a free-standing (211) film of 5 cation layers cut from antipolar orthorhombic (Pbca) HfO2, indexed on a 10.0 × 5.2 × 5.0 Å cell, at +1.5% biaxial strain, bare by r2SCAN+rVV10 (remark: not checked against measurements) => average Bader charge per cation in cation layer 1 from each surface, both sides averaged 2.64 e, average Bader charge per cation in cation layer 2 from each surface, both sides averaged 2.67 e, average Bader charge per cation in cation layer 3 from each surface, both sides averaged 2.67 e